First-principles data

| formula | symmetry | system | theory | remark | surface energy [J/m2] |
|---|---|---|---|---|---|
| (10-11)-oriented hexagonal MoB2S4 surface | P-6 | - | r²SCAN+rVV10 | may be polar | 1.21 |
| (001)-oriented monoclinic BaW4B4 surface | C2/m | - | DFT-r2SCAN | - | 0.24 |
| WFeSi | Pnma | (210) surface | DFT-r2SCAN | - | 2.05 |
| (0001)-oriented hexagonal Zr5As3O surface | P63/mcm | - | DFT-r2SCAN | - | 1.29 |
| Ca3SiO | Pnma | (001) surface | r²SCAN+rVV10 | - | 0.97 |
| (0001)-oriented rhombohedral Mo3IrPtB3 surface | R3m | - | DFT-r2SCAN | - | 1.63 |
| (001)-oriented monoclinic ordered Hf2IrPdSnSb0.5As0.5 surface | Pm | - | DFT-r2SCAN | - | 1.39 |
| (331)-oriented cubic TiTaOs2 surface | Fm-3m | - | DFT-r2SCAN | - | 2.71 |